DFT results

Calculations on CoAg (P-6m2) with EAM (force field) yield an elastic stiffness c44 of 37.50 GPa, a ν_VRH of 0.355, a longitudinal sound speed in the polycrystalline material of 4.590 km/s, an isotropic aggregate VS of 2.174 km/s and a θD from elastic constants of 300.2 K.

With GGA-PBE, we obtain for the neutral Cd vacancy (V_Cd) in orthorhombic cadmium stannate (28-atom simulation cell) an avg. 1NN radial relaxation around the defect (+ outward, − inward) of 0.152 Å and a displacement d_max of the most displaced host atom of 0.816 Å.

Calculations on the bismuth oxysulfide (101) surface (I4/mmm, #139) (10.9 Å slab) with r2SCAN+D3(BJ) (remark: doubtful: it includes the strain energy of another functional's geometry) yield a surface formation energy of 0.62 J/m2.

Calculations on P substituting for Ge (P_Ge) (site 9 of 12) in Ge3C (R3m, #160) (2.78% P-doped) with r²SCAN yield a density of states within about 0.4 eV of the Fermi energy of 0.137 states/eV per atom.

Calculations on Cs substituting for K (Cs_K) in KNaMg2F6 (P4/mmm, #123) (1 in every 4 substituted) with GGA-PBEsol yield a substitution energy E_sub of 0.54 eV.

With PW91, we obtain for MnCo2Ge (Fm-3m, #225) (remark: doubtful: the average over energy may be far from the value at the Fermi level itself, and can even change the other way) a spin polarisation near the Fermi level of 70.16 %.

Calculations on the GeSiO4 (100) surface (Pmn2_1, #31) (5.6 Å slab) with GGA-PBE (remark: doubtful: it includes the strain energy of another functional's geometry) yield a surface formation energy of 0.83 J/m2.

Calculations on the rocksalt yttrium nitride (001) surface (9.7 Å slab) with LDA yield an IP of 3.48 eV.

With HSE06@PBE, we obtain for a two-dimensional crystal of W4SeS7 (R3m, #160) (1-layer) (remark: doubtful) an IP of 5.83 eV.

With r²SCAN, we obtain for the (0001) surface of rhombohedral LaOF (R-3m) (20.1 Å film) an average distance from each atom to its closest neighbor of 2.459 Å, a height difference between the highest and lowest nuclei in the film of 18.22 Å and a shortest nearest-neighbor distance of 2.404 Å.

With PBEsol+D3(BJ), we obtain for the neutral Cu interstitial (Cu_i) in sodium chloride (in the sodium-rich limit, using a cell of 32 atoms) a formation energy of 4.82 eV.

With r2SCAN+rVV10, we obtain for Sb substituting for S (next to 3 W) in TaWS4 (P-6m2) (1 in 16) (remark: doubtful) a density of states within about 0.4 eV of the Fermi energy of 0.458 states/eV per atom.